Task: estimate the GGA-PBEsol result for a Ti vacancy in a stack of amorphous HfO2 between TiN(001) electrodes (4.2 Å inside the electrode from interface 1, at a site bonded to 6 N, 8.6×10¹³ per cm²) (remark: one site in one model; not checked against measurements).
Answer: ΔHf at the metal electrode's Fermi level, hcp Ti reference 3.95 eV